Calculated properties

TlAlPAs (No. 160) by DFT (r2SCAN) → Debye temperature from elastic constants 282.8 K
zinc telluride (No. 181), biaxial ε_∥ = +2.4%, (11-20) plane by hybrid DFT (HSE06) → calculated energy gap 1.22 eV [expt.: unstrained ZnTe (F-43m): band gap 2.3 eV (300 K)]